HgSnSe2 (space group R-3m); HSE; calculated E<sub>gap</sub>: 0.26 eV
PdFe<sub>4</sub> (space group R-3m); r²SCAN; calculated E<sub>gap</sub>: 0.00 eV
Ba<sub>3</sub>Ti<sub>3</sub>O<sub>12</sub>B<sub>2</sub> (space group P-62m); GGA-PBE; calculated E<sub>gap</sub>: 2.21 eV
MoSi<sub>2</sub>O<sub>9</sub>As (space group Ccc2); HSE; calculated E<sub>gap</sub>: 3.02 eV
GaVTiC (space group P-3m1); r²SCAN; calculated E<sub>gap</sub>: 0.00 eV
V3O5F (space group Pmn21); r2SCAN+U+rVV10; calculated E<sub>gap</sub>: 0.22 eV
LiAcSiO4 (space group Pbcn); HSE; calculated E<sub>gap</sub>: 6.48 eV
BiF5 (space group P4bm); HSE; calculated E<sub>gap</sub>: 2.93 eV